Calculated properties

skutterudite YRu4P12 by r2SCAN meta-GGA -> colour CIELAB (L*) 72, colour CIELAB (a*) 1, colour CIELAB (b*) 1, colour CIELAB (C*) 1
MgPd4Sn3 (I4/mmm) by r2SCAN meta-GGA -> colour CIELAB (L*) 80, colour CIELAB (a*) 2, colour CIELAB (b*) 8, colour CIELAB (C*) 9
Hf2TiN3 (I4/mmm) by r2SCAN meta-GGA -> colour CIELAB (L*) 92, colour CIELAB (a*) -4, colour CIELAB (b*) 20, colour CIELAB (C*) 20
Sr2IrPd3Sn4 (P-4m2) by r2SCAN meta-GGA -> colour CIELAB (L*) 81, colour CIELAB (a*) 2, colour CIELAB (b*) 12, colour CIELAB (C*) 12
Ti4MoSe4 (I4/m) by r2SCAN meta-GGA -> colour CIELAB (L*) 77, colour CIELAB (a*) -1, colour CIELAB (b*) 8, colour CIELAB (C*) 8
Ti4ZnC2Bi (P-6m2) by r2SCAN meta-GGA -> colour CIELAB (L*) 76, colour CIELAB (a*) 2, colour CIELAB (b*) 6, colour CIELAB (C*) 7
CaMg5 (P6/mmm) by r2SCAN meta-GGA -> colour CIELAB (L*) 91, colour CIELAB (a*) 0.00, colour CIELAB (b*) 0.00, colour CIELAB (C*) 1
TaNb3Mo8 (Immm) by r2SCAN meta-GGA -> colour CIELAB (L*) 80, colour CIELAB (a*) 2, colour CIELAB (b*) -3, colour CIELAB (C*) 3
Ti6ON5 (C2/m) by r2SCAN meta-GGA -> colour CIELAB (L*) 89, colour CIELAB (a*) -1, colour CIELAB (b*) 15, colour CIELAB (C*) 16
YScCu (Pnma) by r2SCAN meta-GGA -> colour CIELAB (L*) 76, colour CIELAB (a*) 3, colour CIELAB (b*) 3, colour CIELAB (C*) 4
Li2SrAg2Sb2 (R-3m) by r2SCAN meta-GGA -> colour CIELAB (L*) 73, colour CIELAB (a*) 0.00, colour CIELAB (b*) 0.00, colour CIELAB (C*) 1
Pd9Ga2Sn (P4/mmm) by r2SCAN meta-GGA -> colour CIELAB (L*) 85, colour CIELAB (a*) 0.00, colour CIELAB (b*) 3, colour CIELAB (C*) 3